DFT results

TiCu5 intermetallic [Cmmm, #65] | SevenNet-l3i5 (machine-learned potential) | formation energy per atom 0.0 eV/atom